Computed values

| formula | symmetry | system | functional | result |
|---|---|---|---|---|
| ordered HfS$_{1.2}$Se$_{0.8}$ | P3m1 | (0001) plane strained biaxially by +2%, remaining dimensions unchanged | PBE+D3(BJ) | ⟨d$_{NN}$⟩ 2.600 Å; smallest first-neighbour distance of sulfur 2.553 Å; maximum distance from S to its first-shell neighbors 2.568 Å |
| Cu$_{3}$Ir | I4/mmm | fixed NiCu$_{3}$ cell | GGA-PBEsol | ⟨d$_{NN}$⟩ 2.492 Å; avg. NN distance at the Ir site (12 neighbors) 2.500 Å |